Calculated properties

compound, symmetry, functional, result
Ir4ZrMg3, P4/mmm, r2SCAN meta-GGA, DOS near EF (about ±0.4 eV) 0.365 states/eV per atom
Al2NiSr, Cmcm, r2SCAN meta-GGA, heat of formation -0.5 eV/atom